Calculated properties

Within DFT-r2SCAN, the (101) facet of Cu<sub>2</sub>LaSi<sub>2</sub> (space group I4/mmm, tetragonal) (top layer La, then Cu) is found to have a WF of 1.88 eV. Within DFT-r2SCAN, the (10-11) surface of Zr3CN2 (space group P-3m1) (ending in Zr over C) is found to have a WF of 2.96 eV. Within DFT-r2SCAN, the (001) surface of Fe2Se3S (space group Pm) (ending in S over Fe) is found to have a WF of 5.05 eV. Within DFT-r2SCAN, the (311) facet of Cr<sub>5</sub>AlSe<sub>8</sub> (space group F-43m, cubic) (top layer Se (out of 3 Se), then Se, Al, 2 Cr (out of 3 Cr) and Cr) is found to have a WF of 4.86 eV. Within DFT-r2SCAN, the (100) facet of RuHoSi (space group Pnma, orthorhombic) (top layer Ho, then Ru) is found to have a WF of 2.70 eV. The (10-10) facet of Cr<sub>5</sub>Si<sub>3</sub>B (space group P6<sub>3</sub>/mcm, hexagonal) (top layer Si, then Cr) was studied in DFT-r2SCAN, where its WF equals 4.70 eV. Within DFT-r2SCAN, the (0001) facet of Ta<sub>6</sub>C<sub>3</sub>N (space group R3, rhombohedral) (top layer N, then 3 Ta) is found to have a WF of 4.88 eV. The (001) surface of Sc6Ga2CO (space group P4/mmm) (ending in Sc2O over ScGa) was studied in DFT-r2SCAN, where its WF equals 3.22 eV. The (310) facet of χ-Fe<sub>5</sub>C<sub>2</sub> (top layer C, then Fe) was studied in DFT-r2SCAN, where its WF equals 4.33 eV. The (010) surface of Sb3O7F (space group Cmmm) (ending in Sb over O) was studied in DFT-r2SCAN, where its WF equals 6.85 eV. The (010) surface of Ga3Al (space group Cmmm) (ending in half a plane of Ga over GaAl) was studied in DFT-r2SCAN, where its WF equals 4.35 eV. Within DFT-r2SCAN, the (001) facet of VZnSF<sub>5</sub> (space group P-1, triclinic) (top layer half a layer of S, then half a layer of S and Zn) is found to have a WF of 5.46 eV. Within DFT-r2SCAN, the (100) facet of In<sub>5</sub>IrSr (space group P4/mmm, tetragonal) (top layer 3 In, then SrIrIn<sub>2</sub>) is found to have a WF of 4.27 eV. Within DFT-r2SCAN, the (001) surface of Sc3CuO (space group Cmcm) (ending in Sc over O) is found to have a WF of 3.04 eV. The (11-20) surface of Y6RhSb2 (space group P-62m) (ending in 2 Y over RhSb2) was studied in r2SCAN+rVV10, where its WF equals 3.05 eV. The (011) surface of TaW3 (space group Immm) (ending in W over W and W) was studied in DFT-r2SCAN, where its WF equals 4.03 eV. The (001) surface of Cu2ZnSnTe2Se2 (space group C2) (ending in Te over Zn) was studied in r2SCAN+rVV10, where its WF equals 5.39 eV. The (021) facet of NiZr<sub>3</sub>O (space group Cmcm, orthorhombic) (top layer Ni, then Zr) was studied in DFT-r2SCAN, where its WF equals 3.69 eV. Within DFT-r2SCAN, the (10-10) facet of D019 SnFe<sub>3</sub> (space group P6<sub>3</sub>/mmc, hexagonal) (top layer Sn, then Fe) is found to have a WF of 4.52 eV. The (110) facet of Ni<sub>4</sub>ZrAs<sub>2</sub> (space group P4<sub>2</sub>/mnm, tetragonal) (top layer half a layer of Ni, then Zr<sub>2</sub>As<sub>2</sub>) was studied in DFT-r2SCAN, where its WF equals 4.34 eV. Within DFT-r2SCAN, the (10-11) facet of RuCo<sub>3</sub> (space group P-6m2, hexagonal) (top layer Co, then Co and Co) is found to have a WF of 4.76 eV. The (101) facet of Ir<sub>2</sub>CaSi<sub>2</sub> (space group I4/mmm, tetragonal) (top layer Si, then Ir) was studied in DFT-r2SCAN, where its WF equals 4.70 eV. Within DFT-r2SCAN, a (100) slab of cubic MnInCr₄S₈ (space group F4̄3m) (In-terminated, with Cr₂S₂ beneath) is found to have a WF of 4.20 eV. The (101) facet of Co<sub>2</sub>PuSi<sub>2</sub> (space group I4/mmm, tetragonal) (top layer half a layer of Pu, then Co) was studied in DFT-r2SCAN, where its WF equals 3.14 eV.